Computed values

Task: estimate the HSE06 on r2SCAN geometries result for a Zn atom (bonded to 4 O; 2.45 Å from the defect) at an O vacancy holding two H (charge +2; as one H on metal and a hydroxyl; the missing O was bonded to 2 Ga and 1 Zn; nearest metals Ga at 1.8 Å, Zn at 2.0 Å, Ga at 2.7 Å, Zn at 3.1 Å and Zn at 3.6 Å) in a-InGaZnO₄ at a low density of 5.24 g/cm³ (remark: such values missed their lab check; a learned potential made the glass).
Answer: C_Q(⁶⁷Zn) -33.2 MHz